Computed values

Task: estimate the r2SCAN result for orthorhombic Al3TaV4 in Pmmm.
Answer: E_hull 120 meV per atom

Q: What does r2SCAN give for monoclinic La3Si2Zn2 in C2/m?
A: The E_hull is 45 meV per atom.

Task: estimate the r2SCAN+rVV10 result for monoclinic GeN2Sr6 in C2/m.
Answer: E_hull 85 meV per atom, cohesion energy 3.43 eV per atom and volumetric mass density 3.72 g/cm^3

Q: What does r2SCAN+rVV10 give for hexagonal Ba2RhZn in P63/mmc?
A: The E_hull is 0.0 meV per atom, the cohesion energy is 3.32 eV per atom, the density of states at the Fermi level is 0.45 per eV per atom, the γ_bare is 4.20 mJ/(mol K²) and the volumetric mass density is 5.19 g/cm^3.

Q: What does r2SCAN give for tetragonal GaIn10Sn4 in I4/m?
A: The E_hull is 61 meV per atom.

Task: estimate the r2SCAN result for tetragonal BaIn11 in I41/amd.
Answer: E_hull 63 meV per atom

Q: What does r2SCAN+U give for tetragonal Cu3F12K4Pd in P42/mmc?
A: The E_hull is 15 meV per atom and the volumetric mass density is 4.10 g/cm^3.

Q: What does r2SCAN+rVV10 give for orthorhombic PSe2Sr4 in Cmcm?
A: The E_hull is 94 meV per atom, the cohesion energy is 4.12 eV per atom and the volumetric mass density is 3.96 g/cm^3.

Q: What does r2SCAN+U give for triclinic CaO12Ti4Y3 in P1?
A: The E_hull is 0.0 meV per atom.

Q: What does r2SCAN give for cubic In12Mn in Im-3?
A: The E_hull is 24 meV per atom.

Q: What does r2SCAN give for monoclinic LaPuS4Th2 in P2/m?
A: The E_hull is 19 meV per atom.

Task: estimate the r2SCAN+rVV10 result for tetragonal BiP2Sr5 in I4/mcm.
Answer: E_hull 0.0 meV per atom, cohesion energy 3.64 eV per atom and ΔH_f (incl. SOC) -1.210 eV per atom